Calculated properties

cubic antiperovskite Sr3PN was studied in AFQMC on the volume (with the RPA's size correction), where its bulk modulus from auxiliary-field quantum Monte Carlo equals 55.4 GPa, its AFQMC equilibrium volume equals 25.62 Å3/atom and its volume correction ΔV/V from AFQMC equals 0.7 %.

Within r2SCAN+U, LiFeSi4O10 (P2/c) is found to have an incompressibility of 46 GPa.

trigonal BaZnO2 (P3121, No. 152) was studied in r2SCAN+rVV10, where its incompressibility equals 96 GPa.

Within r²SCAN, monoclinic Sc2V2C3 (C2/m, No. 12) is found to have a modulus of rigidity (G) of 128 GPa and an elastic modulus (E) of 308 GPa.